Simulation summary

| compound | system | theory | remark | result |
|---|---|---|---|---|
| protolysis reaction TiCl4(g) + (CH3)2NNH2(g) → Ti(CH3N(CH3)NH)Cl3(g) + HCl(g) | - | r2SCAN-D4//ωB97X-D3(BJ) | the same calculation in ωB97M-V missed its lab check on activation energies | enthalpic barrier at 298 K from infinitely separated reactants along the singlet reaction path 1.6 kJ mol⁻¹ |
| gas-phase reaction Al(iPr-amd)(CH3)2 → Al(CH3CH(CH3)NC(CH2)NCH(CH3)CH3)(CH3) + CH4 | iPr-amd: N,N'-diisopropylacetamidinate | ωB97M-V//PBE0-D3(BJ) | this method missed its lab check on main-group barriers | ΔH‡ at 298 K for one step 254.1 kJ mol⁻¹ |